First-principles data

- orthorhombic SrGd2O4 (001) deposited on cubic KCl (100): r2SCAN+rVV10 work of separation 0.502 J/m², shortest distance across 2.75 Å, interface dipole 0.986 eV
- orthorhombic NiSi (111) deposited on hexagonal WC (10-10): r2SCAN+rVV10 work of separation 3.71 J/m², shortest distance across 1.84 Å, contact potential -0.957 eV
- α-Al (111) deposited on hexagonal Sr3GaN3 (0001): r2SCAN+rVV10 (remark: this method failed a lab check: work of separation) work of separation 1.46 J/m²
- Pnma Ni2Si(100) on Fm-3m Al(110), fit 4: r2SCAN+rVV10 work of separation 3.78 J/m², shortest distance across 2.32 Å, contact potential 0.414 eV
- orthorhombic MoO3 (100) deposited on cubic ZnSe (110): r2SCAN+rVV10 work of separation 0.277 J/m², shortest distance across 2.15 Å, interface dipole 0.398 eV
- cubic Pr2O3 (110) deposited on orthorhombic GdScO3 (001), coincidence cell 2: r2SCAN+rVV10 work of separation 1.92 J/m², shortest distance across 2.11 Å, interface dipole -1.23 eV
- Pnma YF3(010) on R3m GeTe(11-20): r2SCAN+rVV10 work of separation 0.230 J/m², shortest distance across 2.95 Å, interface dipole 0.0544 eV
- Pn-3m Cu2O(110) on Fd-3m ZnGa2O4(110): r2SCAN+rVV10 work of separation 1.32 J/m², shortest distance across 1.82 Å, interface dipole -0.288 eV